gaseous Ga(allyl)Me, name: (allyl)(methyl)gallium by ωB97M-V//ωB97X-D3(BJ) -> contribution of gallium 4p atomic orbitals to the molecular orbital that loses an electron on vertical ionization 37 %, contribution of carbon 2p atomic orbitals to the molecular orbital that loses an electron on vertical ionization 27 %, contribution of gallium 4s atomic orbitals to the molecular orbital that loses an electron on vertical ionization 22 %, contribution of hydrogen 1s atomic orbitals to the molecular orbital that loses an electron on vertical ionization 4 %, hole-orbital weight outside the occupied free-atom shells (vertical ionization) 7 %, root-mean-square radius of the orbital emptied on vertical ionisation 2.0 Å
gaseous GaMe(NH2), name: amido(methyl)gallium by ωB97M-V//ωB97X-D3(BJ) -> contribution of gallium 4p atomic orbitals to the molecular orbital that loses an electron on vertical ionization 35 %, contribution of gallium 4s atomic orbitals to the molecular orbital that loses an electron on vertical ionization 30 %, contribution of carbon 2p atomic orbitals to the molecular orbital that loses an electron on vertical ionization 14 %, contribution of hydrogen 1s atomic orbitals to the molecular orbital that loses an electron on vertical ionization 5 %, hole-orbital weight outside the occupied free-atom shells (vertical ionization) 7 %, root-mean-square radius of the orbital emptied on vertical ionisation 1.8 Å